Compound & Space group & Theory & Volume [Å3/atom] \\
\hline
tetragonal FeCrO$_4$ & I4$_1$md & r²SCAN+U & 10 \\